Relaxed structures from a DFT study of the aqueous cleavage of the Ti-N bond of TiF3-NH2 (a cluster model of the oxidised surface of a nitride of Ti) by H2O2 (keeping its O-O bond); 3 further explicit waters

They can include metastable forms and fragments. Learned potentials proposed many of the starting structures.

The reactants' complex (3 F, 10 H, 1 N, 5 O and 1 Ti atoms, singlet), relaxed in B3LYP-D4 in a continuum of water:
20
pbc="F F F"
F -1.486 0.571 -2.197
Ti -0.752 -0.492 -0.896
F -0.149 -1.115 0.755
F 0.978 -0.43 -1.592
N -2.635 -0.138 0.183
O 3.057 0.925 -0.48
O 2.373 1.496 0.653
O -1.333 -2.075 -1.524
O 2.067 -0.595 2.259
O -0.266 1.496 0.016
H -2.806 -0.859 0.889
H -3.443 -0.131 -0.445
H 2.339 0.44 -0.951
H -2.622 0.762 0.67
H 2.363 0.738 1.313
H -1.91 -2.233 -2.29
H 1.273 -0.915 1.78
H 2.732 -1.291 2.144
H -0.469 2.252 -0.558
H 0.69 1.594 0.271

The products' complex (3 F, 10 H, 1 N, 5 O and 1 Ti atoms, singlet), relaxed in B3LYP-D4 in a continuum of water:
20
pbc="F F F"
F 0.137 0.94 1.444
Ti -1.638 0.339 1.353
F -2.954 -0.619 2.219
F -2.133 1.854 2.35
N 1.605 1.834 -0.718
O -2.375 1.115 -0.159
O -1.846 -0.212 -0.446
O 0.362 -0.309 -1.997
O 1.482 -1.815 0.014
O -0.585 -1.52 1.654
H 1.372 2.78 -1.038
H 1.142 1.643 0.192
H 2.623 1.75 -0.619
H 1.247 1.123 -1.396
H -0.516 -0.242 -1.539
H 0.18 -0.55 -2.918
H 1.669 -2.735 -0.229
H 1.165 -1.382 -0.814
H 0.203 -1.677 1.051
H -1.141 -2.314 1.596

An intermediate (3 F, 10 H, 1 N, 5 O and 1 Ti atoms, singlet), relaxed in B3LYP-D4 in a continuum of water:
20
pbc="F F F"
F -1.575 1.273 0.639
Ti -1.239 -0.597 0.311
F 0.305 -0.364 1.337
F -3.036 -0.89 0.526
N -1.125 -2.594 1.239
O -0.902 -0.144 -1.494
O -0.674 -1.546 -1.194
O 1.259 1.301 -1.644
O 0.155 3.1 -0.219
O 2.693 0.143 0.137
H -1.771 -3.26 0.808
H -0.186 -2.996 1.18
H 3.134 -0.67 -0.158
H 0.461 0.673 -1.693
H 1.915 0.841 -0.998
H 0.879 2.112 -1.125
H -0.56 2.515 0.139
H 1.934 -0.154 0.685
H -0.299 3.801 -0.712
H -1.367 -2.544 2.233

An intermediate (3 F, 10 H, 1 N, 5 O and 1 Ti atoms, singlet), relaxed in B3LYP-D4 in a continuum of water:
20
pbc="F F F"
F -0.906 1.104 -2.684
Ti 0.149 0.523 -1.257
F -1.332 0.333 -0.12
F 1.756 1.03 -2.002
N 1.185 0.812 0.679
O 0.018 -1.17 -2.073
O 0.907 -1.385 -0.961
O -0.127 2.729 -0.846
O -0.221 -2.887 0.725
O -1.643 -1.094 2.155
H 0.917 1.679 1.152
H 0.969 0.046 1.323
H -1.581 -0.443 1.423
H -0.604 3.13 -1.592
H 0.672 3.271 -0.732
H -1.145 -0.701 2.888
H 0.393 -1.995 -0.28
H -0.845 -3.504 0.312
H -0.767 -2.309 1.324
H 2.202 0.831 0.567

An intermediate (3 F, 10 H, 1 N, 5 O and 1 Ti atoms, singlet), relaxed in B3LYP-D4 in a continuum of water:
20
pbc="F F F"
F -0.28 -1.321 -0.24
Ti 0.783 -0.448 1.072
F -0.793 0.708 1.559
F 1.93 0.827 1.78
N 2.488 -1.037 -0.204
O 1.402 -1.971 1.978
O 0.25 -1.37 2.608
O 0.78 1.14 -0.64
O -2.525 1.45 0.018
O -2.216 -0.312 -1.73
H 2.356 -1.967 -0.609
H 2.611 -0.382 -0.979
H -1.509 -0.821 -1.262
H 0.928 2.036 -0.298
H -0.053 1.193 -1.135
H -2.97 -0.916 -1.82
H -2.307 2.328 -0.345
H -1.772 1.179 0.694
H -2.468 0.746 -0.767
H 3.366 -1.061 0.32

An intermediate (3 F, 10 H, 1 N, 5 O and 1 Ti atoms, singlet), relaxed in B3LYP-D4 in a continuum of water:
20
pbc="F F F"
F 1.274 -2.887 1.051
Ti 1.371 -1.132 0.526
F 2.09 -1.596 -1.173
F 2.957 -0.741 1.312
N 1.427 0.889 -0.43
O -0.321 -1.978 -2.033
O -0.5 -1.485 -0.693
O -1.637 1.609 1.526
O -1.882 0.656 -1.033
O 0.192 -0.411 1.67
H 1.494 1.641 0.26
H 2.229 0.978 -1.058
H 0.661 -1.911 -2.113
H 0.589 1.076 -0.987
H -1.278 2.503 1.647
H -2.392 1.551 2.135
H -1.076 -0.65 -0.829
H -2.804 0.492 -1.286
H -1.918 1.077 -0.141
H -0.476 0.319 1.65

The products' complex (3 F, 10 H, 1 N, 5 O and 1 Ti atoms, singlet), relaxed in B3LYP-D4 in a continuum of water:
20
pbc="F F F"
F 0.423 -0.882 -1.323
Ti -1.272 -0.951 -0.472
F -2.533 -0.993 0.894
F -1.411 0.987 -0.574
N 0.586 2.731 -0.164
O -2.384 -0.896 -1.971
O -2.043 -2.248 -1.592
O 0.055 -0.39 1.335
O 2.306 0.482 -0.013
O -0.483 -2.824 0.404
H -0.255 2.125 -0.329
H 0.699 3.402 -0.931
H 1.414 2.106 -0.11
H 0.481 3.244 0.718
H 0.939 -0.036 1.085
H -0.346 0.275 1.915
H 3.227 0.187 0.042
H 1.865 -0.084 -0.684
H -1.107 -3.566 0.462
H -0.16 -2.67 1.307

A reactant or product on its own (3 F, 1 H, 2 O and 1 Ti atoms, singlet), relaxed in B3LYP-D4 in a continuum of water:
7
pbc="F F F"
O -0.93 0.854 -0.827
O 0.354 1.311 -0.325
Ti 0.243 -0.354 0.477
F 1.779 -0.286 1.373
F -1.043 -0.466 1.7
F 0.374 -1.753 -0.613
H -0.778 0.694 -1.784
